Calculated properties

| crystal | symmetry | functional | remark | formation energy referenced to the C2/m phases of Ba2AgSn2 and Ba2MgSn2 [meV per atom] |
|---|---|---|---|---|
| Ba4MgAgSn4 | Cm, #8 | r²SCAN | doubtful: the cells may differ in a second way, such as a distortion that only some of them made, so their differences needn't come from the stated change | 7.716 |